Computed values

LiAg4 [Immm]
functional: DFT-r2SCAN
volume per atom: 16.8 Å³ per atom

trigonal ordered In$_{0.875}$Ga$_{0.125}$Se$_{0.5}$S$_{0.5}$ [P3m1], (0001) plane strained biaxially by +3%
functional: r2SCAN+D3(BJ)
volume per atom: 28.4 Å³ per atom

hexagonal Mn$_{3}$CdGe$_{2}$ [P6/mmm]
functional: DFT (LDA)
volume per atom: 14.8 Å³ per atom

orthorhombic lithium ruthenate (Li$_{2}$RuO$_{3}$) [Immm]
functional: DFT-r2SCAN
volume per atom: 8.7 Å³ per atom

PdIn [Pm-3m]
functional: PET-OMAD-S (machine-learned potential)
volume per atom: 17.1 Å³ per atom

orthorhombic Hf$_{3}$GeO [Cmcm]
functional: SevenNet-l3i5 (machine-learned potential)
volume per atom: 16.5 Å³ per atom

trigonal Cd$_{2}$MgSSe$_{2}$ [P-3m1]
functional: DFT (LDA)
volume per atom: 20.0 Å³ per atom

rhombohedral Y$_{3}$AlO$_{6}$ [R3], at a pressure of 6 GPa
functional: DFT-PBEsol
volume per atom: 12.0 Å³ per atom